CuGe2P2 (I41/amd, tetragonal), compare: mixture
functional: PBE against the same mixture
energy in PBE above the mixture of its competing phases: 45 meV per atom

sodium palladium hydride NaPd3H (Pm-3m, cubic), compare: mixture
functional: PBE against the same mixture
energy in PBE above the mixture of its competing phases: 42 meV per atom

tantalum niobium oxide TaNb2O3 (P4/mmm, tetragonal), compare: mixture
functional: PBE against the same mixture
energy in PBE above the mixture of its competing phases: -3 meV per atom

ordered Ga0.5Al0.5Cl2 (I41/a, tetragonal), compare: mixture
functional: PBE against the same mixture
energy in PBE above the mixture of its competing phases: -13 meV per atom